Simulation summary

Nb₃SIBr₆ (space group P3m1)
functional: HSE
theoretical band gap: 1.6 eV

cobalt tetraborate (CoB₄O₇) (space group Cmcm)
functional: GW (G0W0 from r2SCAN)
theoretical band gap: 5.4 eV

C₂H₃AgN₆O₂ (space group P2₁/c)
functional: HSE
theoretical band gap: 3.8 eV

IrSnBi (space group F4̄3m)
functional: HSE
theoretical band gap: 0.0 eV

Rb2Ca2BiAs (space group P4mm)
functional: HSE
theoretical band gap: 1.7 eV

CaPt₂In₅ (space group Immm)
functional: r²SCAN
theoretical band gap: 0.0 eV

LiCr₂AsO₆ (space group R3)
functional: HSE
theoretical band gap: 4.2 eV

Ta3IrAl2C (space group Fd-3m)
functional: r²SCAN
theoretical band gap: 0.0 eV

CdGaON (space group Pca2₁)
functional: HSE
theoretical band gap: 1.6 eV

lithium niobate (LiNbO₃) (space group P4mm)
functional: HSE
theoretical band gap: 3.4 eV
experiment: LiNbO3 (R3c): optical gap = 3.72 eV (single crystal, nominally pure, congruent composition (Li-deficient), optical transmission edge)

Ca₂Cu(PO₄)₂ (space group C2/m)
functional: HSE
theoretical band gap: 4.2 eV

NaLi₃Pa₂Se₆ (space group C2/m)
functional: HSE
theoretical band gap: 1.9 eV

Rb₆Au₂BrCl₃ (space group C2/m)
functional: HSE
theoretical band gap: 3.6 eV

C₂₀H₁₅FN₂O₂ (space group P1̄)
functional: HSE
theoretical band gap: 3.6 eV

CaAuF₄ (space group I4/mcm)
functional: HSE
theoretical band gap: 3.1 eV

LiY(BH4)4 (space group P-42m)
functional: HSE
theoretical band gap: 7.0 eV